Calculated properties

Compound; Space group; Method; Result
Ca5Sn2As (calcium tin arsenide); I4/mcm, no. 140; r2SCAN meta-GGA; "principal EFG component Vzz at the Sn site 20.3 ×10²¹ V/m²; asymmetry parameter of the electric field gradient at Sn 0.41; principal EFG component Vzz at the As site -0.67 ×10²¹ V/m²; asymmetry parameter of the electric field gradient at As 0.00; As quadrupolar coupling constant CQ (absolute value) 5.04 MHz; frequency of the uppermost As NQR line 2.52 MHz"
Zr3Ni2IrAl3 intermetallic; P-62m, no. 189; r2SCAN meta-GGA; "principal EFG component Vzz at the Zr site -1.62 ×10²¹ V/m²; asymmetry parameter of the electric field gradient at Zr 0.41; Zr quadrupolar coupling constant CQ (absolute value) 6.88 MHz; frequency of the uppermost Zr NQR line 2.00 MHz; principal EFG component Vzz at the Ni site 5.85 ×10²¹ V/m²; asymmetry parameter of the electric field gradient at Ni 0.00"
AlSeSi; R-3m, no. 166; r²SCAN+rVV10; "principal EFG component Vzz at the Se site -11.0 ×10²¹ V/m²; asymmetry parameter of the electric field gradient at Se 0.00"
CaV4O4(PO4)4; P-1; r²SCAN+U; "principal EFG component Vzz at the Ca site 3.52 ×10²¹ V/m²; asymmetry parameter of the electric field gradient at Ca 0.67; Ca quadrupolar coupling constant CQ (absolute value) 3.47 MHz; frequency of the uppermost Ca NQR line 0.709 MHz"